First-principles data

r²SCAN run on Li4In (I4/m) finished: net magnetic moment μ = 0.00 μB per atom
r2SCAN with spin-orbit coupling run on Cs2HgGePo4 (I-42m) finished: electronic band gap (r2SCAN meta-GGA, SOC included) = 0.00 eV
r2SCAN+U run on Cr5F12 (P-1) finished: volumetric mass density = 3.20 g/cc
r2SCAN+rVV10 run on Cs2NbBr6 (I4/mmm) finished: net magnetic moment μ = 0.00 μB per atom
r2SCAN+rVV10 run on RbScCl3 (Imma) finished: maximum magnetic moment on an individual atom = 0.62 μ_B, magnetization = 0.09 T, absolute value of the spin polarization at EF = 99 %, energy change from FM to the most stable non-FM ordering = 4 meV per magnetic atom
r2SCAN+U+rVV10 run on Al2VO3(OH)3 (Pnma) finished: cell volume per atom = 7.7 Å³ per atom
r²SCAN run on Ba3Al2Ge3 (Cmcm) finished: net magnetic moment μ = 0.00 μB per atom
r2SCAN+rVV10 run on Li3Ni2Mn3O8 (R-3) finished: cell volume per atom = 8.9 Å³ per atom